Computed values

According to r²SCAN, a (0001)-oriented surface of Hf₅Ge₃ in P6₃/mcm, #193 has a r2SCAN molecular adsorption energy of CH₄ of -0.30 eV.
According to r²SCAN, a (0001)-oriented surface of Ce₇O₁₂ in R3̄, #148 has a r2SCAN molecular adsorption energy of CH₄ of -0.19 eV.
According to r²SCAN, a (101̄2)-oriented surface of Mg₉Sn₅ in P6₃/m, #176 has a r2SCAN molecular adsorption energy of CH₄ of -0.09 eV.
According to r²SCAN, a (110)-oriented surface of Ag₃InGa₂Se₆ in I4̄, #82 has a r2SCAN molecular adsorption energy of CH₄ of -0.12 eV.
At the r²SCAN level, a (201̄)-oriented surface of Hf₄Zr₃N₈ in C2/m, #12 shows a r2SCAN molecular adsorption energy of CH₄ of -0.18 eV.
At the r²SCAN level, a (100)-oriented surface of MgAgAs-type TiPtGe shows a r2SCAN molecular adsorption energy of CH₄ of -0.15 eV.
According to r²SCAN, a (001)-oriented surface of CdAsP in P4₃2₁2, #96 has a r2SCAN molecular adsorption energy of CH₄ of -0.11 eV.
At the r²SCAN level, the (100) surface of NaRuAs in P4/nmm shows a r2SCAN molecular adsorption energy of CH₄ of -0.09 eV.